Calculated properties

Crystal	Space group	System	Method	Density of states within about 0.2 eV of the Fermi energy [states/eV per atom]
C15 Zn2Zr	Fd-3m, No. 227	at 2 GPa	LDA	1.218